Calculated properties

Sb₂Se₃, free-standing 2D crystal, cell parameters taken from Sb₂S₃ by LAK -> calculated bandgap energy 1.18 eV
Cd₃Mn₂Te₅ (R-3m), under uniaxial strain of +2.25% in the [11-20] direction by DFT-PBEsol (remark: not the ground state) -> V/N 25.5 A^3/atom
antifluorite Li₂O, +3.6% (001) biaxial strain by r2SCAN+D3(BJ) (remark: doubtful) -> frequency of the lowest Γ-point optical mode (negative values denote imaginary frequencies) 427.7 cm⁻¹
PbZrO3 (Pm-3m), on the lattice of PbTiO3 by DFT-r2SCAN -> calculated minimum direct band gap 2.907 eV
Al₄Sb₃P (P-43m), under uniaxial strain of +3% in the [111] direction by DFT-PBEsol (remark: doubtful) -> average high-frequency dielectric constant 11.70
Sc2ZnSiO6 (P21/c), +0.75% shear strain between [100] and [010] by DFT (LDA) -> average electron effective mass 2.10 mₑ
Sn₂SSe, free-standing 2D crystal by SCAN -> E_vac − E_CBM 3.22 eV
Pb₂ZrTiO₆ (R3m), +1.6% (0001) biaxial strain by DFT-PBEsol -> calculated minimum direct band gap 2.616 eV